Simulation summary

compound, system, method, remark, quadrupole coupling eQVzz/h of ³³S [MHz], net spin on the atom (in its Voronoi cell) [electrons]
silicon-I, "(S_Si–As_Si) defect complex, charge 0, spin 1/2, about Cs symmetry, nucleus: S with 3 Si at 2.28 to 2.31 Å, part of the defect, 2.3 Å from the atom with the most spin", PBEsol on HSE06 geometries, the cell is far too small for this state, 27.2, 0.029